Calculated properties

Ta3Au intermetallic [P4/mmm, #123], neutral tantalum-on-gold antisite defect, 32-atom cell, Ta-rich | MACE-MPA-0 (machine-learned potential) | formation energy: -0.03 eV
Sr3PbTe4 [P4/mmm], neutral Sr interstitial, 32-atom cell, from the pure elements | r2SCAN+rVV10 | formation energy: -0.62 eV
gallium aluminum phosphide (GaAlP2) [P2/m, #10], neutral phosphorus vacancy defect (next to 2 Al, 1 Ga and 1 P), 48-atom cell, from the pure elements | PET-OMat-S (machine-learned potential) | formation energy: 2.63 eV
Y4Ag [I4/mmm], neutral Ag vacancy, 25-atom cell, Ag-rich | DFT-PBEsol | formation energy: 1.29 eV
La6CO5 [C2/m, #12], neutral hydrogen interstitial, 36-atom cell, from the pure elements | hybrid DFT (HSE06) (remark: doubtful: it includes the strain energy of another functional's geometry) | formation energy: -0.16 eV
SrHfPd2 intermetallic [P4/mmm, #123], neutral hafnium-on-palladium antisite defect, 32-atom cell, from the pure elements | AM05 (remark: doubtful: it includes the strain energy of another functional's geometry) | formation energy: 3.13 eV
Pd3Bi2S2 [I213], neutral Pd vacancy, 28-atom cell, from the pure elements | DFT (LDA) (remark: doubtful: it includes the strain energy of another functional's geometry) | formation energy: 1.39 eV
yttrium scandium indium nitride (YSc2In3N6) [Pmm2, #25], neutral scandium-on-indium antisite defect (site 3 of 3), 24-atom cell, from the pure elements | SevenNet-0 (machine-learned potential) | formation energy: -4.37 eV
tantalum chromium aluminum carbide (Ta6CrAlC4) [P-6m2, #187], neutral chromium vacancy defect, 48-atom cell, from the pure elements | DFT-PBEsol | formation energy: 1.13 eV
Cd6ZnSe3Te4 [P1, #1], neutral selenium-on-tellurium antisite defect (site 2 of 4), 28-atom cell, from the pure elements | hybrid DFT (HSE06) (remark: doubtful: it includes the strain energy of another functional's geometry) | formation energy: -0.38 eV
barium magnesium silver silicide (BaMg2AgSi) [I4mm, #107], neutral silver vacancy defect, 25-atom cell, from the pure elements | r2SCAN+SOC (remark: doubtful: it includes the strain energy of another functional's geometry) | formation energy: 0.96 eV
W3MoSe3Te5 [Cm, #8], neutral selenium vacancy defect (site 2 of 3), 24-atom cell, from the pure elements | r2SCAN-L (remark: doubtful: it includes the strain energy of another functional's geometry) | formation energy: 3.08 eV